crystal & system & functional & remark & ΔE_ads for the molecularly adsorbed state (negative = stable) [eV] \\
\hline
clean (110) facet of W & bis(cyclopentadienyl)dimethylhafnium adsorbed on a full inhibitor layer of acetylacetone (enol) (bound by Hacac → C5H7O2* + ½ H2; 2.7 per nm²), less one molecule per cell,, 1.48 nm² supercell & rev-vdW-DF2//r2SCAN+rVV10 & not checked against measurements & -1.59 \\
clean (110) facet of Cu & aniline adsorbed, 1.08 nm² supercell & optB88-vdW//r2SCAN+rVV10 & not checked against measurements & -1.23 \\